First-principles data

Crystal; Symmetry; System; Method; Remark; Result
α-Al2O3; R-3c; C on O's site next to interstitial Cu, charge +1, spin 1, about C1 symmetry, nucleus: Al with 5 O at 1.84 to 2.10 Å and 1 C at 1.97 Å, 1.97 Å from the atom with the most spin; HSE06; -; "²⁷Al quadrupolar coupling constant -9.81 MHz; EFG asymmetry parameter η 0.28; Voronoi atomic spin population ρ 0.033 electrons; s-orbital spin population in the atom's PAW sphere 0.004 electrons; net p-electron spin within the atom's projector augmented-wave sphere 0.009 electrons; atomic d spin population ρd (PAW sphere) 0.008 electrons"
wurtzite AlN; P63mc; O on N's site next to S on N's site, charge +1, spin 1/2, about C1 symmetry, nucleus: Al with 4 N at 1.88 to 1.91 Å, 3.25 Å from the atom with the most spin; PBEsol on HSE06 geometries; this charge is never the stable one; "²⁷Al quadrupolar coupling constant -1.37 MHz; Voronoi atomic spin population ρ 0.011 electrons"